RbPbSnTe2Cl (Pmn21); HSE06, with faces that a learned potential relaxed and DFT didn't; E_form of a 5 nm particle from MLFF-relaxed slabs not re-relaxed in DFT: -0.826 eV atom⁻¹
HfO2: monoclinic HfO2 with 2 Al added, and 2 Hf and 1 O removed, structure 608c8e; r2SCAN meta-GGA; E − E_start: -0.63 eV
PbAlF5 (C2/c); DD-r2SCANH with spin-orbit coupling; calculated electronic band gap: 8.5 eV
TlOCl (Pmmn); r2SCAN meta-GGA; r2SCAN high-frequency relative permittivity: 4.66
ZnBeS2 (Pna21), substitutional phosphorus impurity at the sulfur site; r2SCAN+rVV10, against HSE06's band edges; dopant acceptor level above the valence band maximum: 1.21 eV; deepest defect level measured from the nearest band edge: 1.21 eV
Sc2O2Se (P-3m1); r2SCAN+rVV10; formation energy per atom: -3.3 eV atom⁻¹
CuTaO3 (R-3c); r2SCAN+rVV10; volume: 11 Å^3/atom
Sr3NiRh (R3m); r2SCAN+rVV10; formation energy per atom: -0.1 eV atom⁻¹
WS2 containing 10^20.65 Nb atoms/cm³, grown at 1100 °C and anion richness 0.5 (0 = anion-poor, 1 = anion-rich); VASP (PBEsol with hybrid band edges); log₁₀ of the hole density in cm⁻³: 20.65; acceptor transition level relative to the VBM: 0.186 eV; log₁₀ solid solubility (cm⁻³): 20.40; chemical potential excess over saturation: 0.237 eV
Ca5Sn2S8 (Immm); r2SCAN meta-GGA; theoretical density: 3.12 g/cc; E_hull (compound itself excluded from the hull): 36 meV atom⁻¹; atomisation energy per atom: 4.47 eV atom⁻¹
ordered Hf0.5Zr0.5 (Pmma); r2SCAN+rVV10; magnetic moment per atom: 0.0 μ_B/atom
BaFeO3 (R3m); r2SCAN meta-GGA; formation energy per atom: -2.3 eV atom⁻¹